Calculated properties

the gas-phase dissociative electron attachment e⁻ + InMe(Me-amd) → InMe + Me-amd⁻ (Me-amd: N,N'-dimethylacetamidinato) was studied in PBE0-D3(BJ)//ωB97X-D3(BJ) (remark: not checked against measurements), where its reaction threshold energy from thermochemistry at 0 K equals 0.34 eV.
the reaction In(O2CH)(g) + e⁻ → In⁺(g) + O2CH(g) + 2e⁻ was studied in CCSD(T)//ωB97X-D3(BJ) (remark: not checked against measurements), where its reaction threshold energy from thermochemistry at 0 K equals 10.36 eV.
the gas-phase dissociative electron attachment e⁻ + V(O)H → VH + O⁻ was studied in r2SCAN-D4//ωB97X-D3(BJ) (remark: not checked against measurements), where its reaction threshold energy from thermochemistry at 0 K equals 4.97 eV.
the gas-phase dissociative ionization e⁻ + TiCl3(OSiMe3) → TiCl3 + OSiMe3⁺ (rearranged) + 2 e⁻ was studied in PBE0-D3(BJ)//ωB97X-D3(BJ) (remark: not checked against measurements), where its reaction threshold energy from thermochemistry at 0 K equals 10.72 eV.
Within B2GP-PLYP-D3(BJ)//ωB97X-D3(BJ), the gas-phase dissociative electron attachment e⁻ + Ta(O)H(OiPr)2 → TaO(OiPr)2⁻ + H (remark: not checked against measurements) is found to have a reaction threshold energy from thermochemistry at 0 K of 2.47 eV.
fragmentation of a free LiCl molecule into Li⁺ + Cl⁻ by inelastic electron scattering was studied in PBE0-D3(BJ)//ωB97X-D3(BJ) (remark: not checked against measurements), where its reaction threshold energy from thermochemistry at 0 K equals 6.67 eV.
Within CCSD(T)//ωB97X-D3(BJ), the gas-phase ion-pair formation e⁻ + WSF2 → WSF⁺ + F⁻ + e⁻ (remark: not checked against measurements) is found to have a reaction threshold energy from thermochemistry at 0 K of 11.18 eV.
the TiH⁻ + Cl dissociation channel of electron attachment to an isolated TiHCl molecule was studied in r2SCAN-D4//ωB97X-D3(BJ) (remark: not checked against measurements), where its reaction threshold energy from thermochemistry at 0 K equals 4.30 eV.
Within PBE0-D3(BJ)//ωB97X-D3(BJ), CoCl2⁻ formation through loss of neutral OH in DEA to gaseous CoCl2(OH) (remark: not checked against measurements) is found to have a reaction threshold energy from thermochemistry at 0 K of -0.47 eV.
Within B2GP-PLYP-D3(BJ)//ωB97X-D3(BJ), the gas-phase dissociative electron attachment e⁻ + MoCl3(OMe) → MoCl2(OMe) + Cl⁻ (remark: not checked against measurements) is found to have a reaction threshold energy from thermochemistry at 0 K of -0.05 eV.
Within CCSD(T)//ωB97X-D3(BJ), the gas-phase dissociative ionization e⁻ + mmp → Me2CO⁺ + CH2OMe + 2 e⁻ (parent molecule: 1-methoxy-2-methyl-2-propoxyl radical) (remark: not checked against measurements) is found to have a reaction threshold energy from thermochemistry at 0 K of 9.66 eV.
the gas-phase EI fragmentation pathway PdOBr + e⁻ → PdBr + O⁺ + 2e⁻ was studied in r2SCAN-D4//ωB97X-D3(BJ) (remark: not checked against measurements), where its reaction threshold energy from thermochemistry at 0 K equals 16.89 eV.
Within r2SCAN-D4//ωB97X-D3(BJ), the gas-phase ion-pair formation e⁻ + YCl3(NHMe2) → YCl2(NHMe2)⁺ + Cl⁻ + e⁻ (remark: not checked against measurements) is found to have a reaction threshold energy from thermochemistry at 0 K of 7.53 eV.
the CHF2⁻ + O dissociation channel of electron attachment to an isolated CHF2O molecule (parent molecule: difluoromethoxy radical) was studied in r2SCAN-D4//ωB97X-D3(BJ) (remark: not checked against measurements), where its reaction threshold energy from thermochemistry at 0 K equals 3.84 eV.
the gas-phase DEA reaction MoH2F2 + e⁻ → MoHF2 + H⁻ was studied in PBE0-D3(BJ)//ωB97X-D3(BJ) (remark: not checked against measurements; a ground state's spin is unsure), where its reaction threshold energy from thermochemistry at 0 K equals 1.91 eV.
the gas-phase dissociative electron attachment e⁻ + BH2(NMe2) → BH(NMe2)⁻ + H was studied in r2SCAN-D4//ωB97X-D3(BJ) (remark: not checked against measurements), where its reaction threshold energy from thermochemistry at 0 K equals 4.55 eV.
Within B2GP-PLYP-D3(BJ)//ωB97X-D3(BJ), the gas-phase ion-pair formation e⁻ + tBuCl → CH3CClCH3⁺ + CH3⁻ + e⁻ (parent molecule: tert-butyl chloride) (remark: not checked against measurements) is found to have a reaction threshold energy from thermochemistry at 0 K of 10.82 eV.
the gas-phase EI fragmentation pathway GaH(PH3) + e⁻ → Ga(PH3) + H⁺ + 2e⁻ was studied in B2GP-PLYP-D3(BJ)//ωB97X-D3(BJ) (remark: not checked against measurements), where its reaction threshold energy from thermochemistry at 0 K equals 16.29 eV.
the gas-phase dissociative electron attachment e⁻ + nPrNH2 → nPr⁻ + NH2 (parent molecule: propylamine) was studied in r2SCAN-D4//ωB97X-D3(BJ) (remark: not checked against measurements), where its reaction threshold energy from thermochemistry at 0 K equals 3.46 eV.
the gas-phase dissociative electron attachment e⁻ + i-C4H10 → iPr + CH3⁻ (parent molecule: isobutane) was studied in CCSD(T)//ωB97X-D3(BJ) (remark: not checked against measurements), where its reaction threshold energy from thermochemistry at 0 K equals 3.65 eV.
Within r2SCAN-D4//ωB97X-D3(BJ), the gas-phase EI fragmentation pathway WCl3Br2 + e⁻ → WCl3Br + Br⁺ + 2e⁻ (remark: not checked against measurements) is found to have a reaction threshold energy from thermochemistry at 0 K of 14.08 eV.
the NNN⁻ + H dissociation channel of electron attachment to an isolated HN3 molecule (parent molecule: hydrazoic acid) was studied in B2GP-PLYP-D3(BJ)//ωB97X-D3(BJ) (remark: not checked against measurements), where its reaction threshold energy from thermochemistry at 0 K equals 1.03 eV.
Within B2GP-PLYP-D3(BJ)//ωB97X-D3(BJ), the gas-phase dissociative ionization e⁻ + Si(allyl)(OMe)3 → Si(OMe)3 + allyl⁺ + 2 e⁻ (remark: not checked against measurements) is found to have a reaction threshold energy from thermochemistry at 0 K of 11.38 eV.
Within ωB97M-V//ωB97X-D3(BJ), the gas-phase electron-impact dissociative ionization e + ReO3F → ReO2F⁺ + O + 2e (remark: not checked against measurements) is found to have a reaction threshold energy from thermochemistry at 0 K of 15.95 eV.